Calculated properties

Within r2SCAN+rVV10, Pr₅C₂Br₈ in P1̄, no. 2 (remark: 4f levels left out) is found to have a theoretical min. direct gap of 0.65 eV. Within r²SCAN, Ni₂S₃ in R3̄, no. 148 is found to have a mean Ni Bader volume of 9.5 Å³ and a mean S Bader volume of 19.8 Å³. Co2ZrSn in P63/mmc was studied in r²SCAN, where its Co 3d contribution to N(E_F) in states per eV per Co atom equals 0.52, its Zr 4d contribution to N(E_F) in states per eV per Zr atom equals 0.50, its Sn 5s contribution to N(E_F) in states per eV per Sn atom equals 0.007 and its Sn 5p contribution to N(E_F) in states per eV per Sn atom equals 0.25. CsCuZnS₂ in Cmme, no. 67 was studied in r2SCAN+rVV10, where its electric field gradient (EFG) V_zz at sulfur nuclei equals 2.01 ×10²¹ V/m², its (V_xx − V_yy)/V_zz at the S site equals 0.61, its S NQCC (absolute value) equals 3.37 MHz and its highest nuclear quadrupole resonance frequency of sulfur equals 1.79 MHz. Within r2SCAN+rVV10, C₁₀H₈CdN₂O₄S in P4̄2₁m, no. 113 is found to have a number of 2p electrons per nitrogen atom in filled states of 3.6, a centre of gravity of the occupied N 2p states with respect to the top of the valence band of -4.58 eV, a number of 1s electrons per hydrogen atom in filled states of 0.7, a centre of gravity of the occupied H 1s states with respect to the top of the valence band of -6.33 eV, a number of 4d electrons per cadmium atom in filled states of 10 and a centre of gravity of the occupied Cd 4d states with respect to the top of the valence band of -6.07 eV. La₈Ru₂Zn in C2/m, no. 12 was studied in r²SCAN, where its atomic volume equals 33.5 Å³/atom. CaIn2Sn6 in C2/m was studied in r²SCAN, where its mean atoms-in-molecules (AIM) charge on Ca equals 1.36 e, its mean atoms-in-molecules (AIM) charge on In equals 0.02 e and its mean atoms-in-molecules (AIM) charge on Sn equals -0.23 e. Pt5Ge2 in P4/mmm was studied in r²SCAN, where its theoretical E_g (with SOC) equals 0.00 eV.